An O atom (of a hydroxyl; neighbours Ga at 2.04 Å (which has 5 O), Zn at 2.16 Å (5 O), In at 2.18 Å (6 O); H at 1.001 Å; 1.0 Å from the defect) at interstitial H (charge +1; as a hydroxyl; nearest metals Zn at 2.3 Å, Ga at 2.4 Å, Zn at 2.4 Å, In at 2.6 Å and Zn at 2.7 Å) in melt-quenched amorphous InGaZnO₄ (quench rate 3 K/ps) (broadening of 1 eV, energy axis shifted so the ZnO peak matches experiment) was studied in r²SCAN with half a core hole (remark: such values missed their lab check; a learned potential made the glass), where its oxygen K-edge XAS onset (0.25 Mb cross-section threshold) equals 533.91 eV, its spectral centroid Ec of the oxygen K-edge absorption in the range 528 to 548 eV equals 540.28 eV, its oxygen K-edge absorption peak energy (1st of 3 peaks) equals 536.2 eV, its O K-edge XAS peak position (peak 2 of 3) equals 539.5 eV and its O K-edge XANES peak position (peak 3 of 3) equals 541.6 eV.
Within r²SCAN with half a core hole, an O atom (neighbours Ga at 1.88 Å (which has 4 O), In at 2.13 Å (5 O), In at 2.17 Å (6 O); 2.78 Å from the defect) at an O vacancy (charge +2; the missing O was bonded to 2 In, 1 Ga and 1 Zn; nearest metals In at 2.0 Å, Zn at 2.0 Å, In at 2.4 Å, Ga at 2.6 Å and Ga at 3.6 Å) in amorphous multicomponent oxide with In, Ga and Zn cations in a mole ratio of 2:3:1 (broadening of 1 eV, energy axis shifted so the ZnO peak matches experiment) (remark: such values missed their lab check; a learned potential made the glass) is found to have an oxygen K-edge XAS onset (0.25 Mb cross-section threshold) of 531.07 eV, a spectral centroid Ec of the oxygen K-edge absorption in the range 528 to 548 eV of 538.55 eV, an oxygen K-edge absorption peak energy (1st of 4 peaks) of 533.0 eV, an O K-edge XAS peak position (peak 2 of 4) of 534.9 eV, an O K-edge XANES peak position (peak 3 of 4) of 537.7 eV and an energy position of peak 4 of 4 in the O K-edge X-ray absorption near-edge structure of 539.6 eV.
Within r²SCAN with half a core hole, an O atom (neighbours Ga at 1.84 Å (which has 4 O), Ga at 2.08 Å (5 O), In at 2.11 Å (6 O)) in a-In-Ga-O (cation ratio In:Ga = 1:2) (quenched sample no. 7, free of defects, convolved with a 1 eV broadening function, energies calibrated on the observed peak of ZnO) (remark: such values missed their lab check; a learned potential made the glass) is found to have an oxygen K-edge XAS onset (0.25 Mb cross-section threshold) of 531.94 eV, a spectral centroid Ec of the oxygen K-edge absorption in the range 528 to 548 eV of 538.70 eV, an oxygen K-edge absorption peak energy (1st of 3 peaks) of 535.3 eV, an O K-edge XAS peak position (peak 2 of 3) of 539.1 eV and an O K-edge XANES peak position (peak 3 of 3) of 540.9 eV.